Simulation summary

| compound | symmetry | system | method | remark | result |
|---|---|---|---|---|---|
| IrCoAl2 | P4/mmm | (001) biaxial strain, ε_∥ = +3%, ε_⊥ = 0 | MS1 | - | net magnetic moment 0.11 μB per atom |
| Hf3Pt2FeAl3 | P-62m | - | GGA-PBEsol | without LO-TO splitting | highest zone-center phonon frequency 322 cm⁻¹ |